trigonal As3Al5N7P (space group P3m1), at the lattice parameters of In3Al5N7P / HSE06 / density of states N(E) averaged over approximately E_F ± 0.4 eV 0.105 states/eV per atom
PtAgCuAl (space group Pmmm) / LDA / density of states N(E) averaged over approximately E_F ± 0.2 eV 0.379 states/eV per atom / mean Fermi speed 6.907 10⁵ m/s
tetragonal CuMo8 (space group I4/mmm) / r2SCAN / V/N 15.3 Å³ per atom
cubic Na2LiNiH6 (space group Fm-3m) / r2SCAN+rVV10 / calculated bandgap 0.00 eV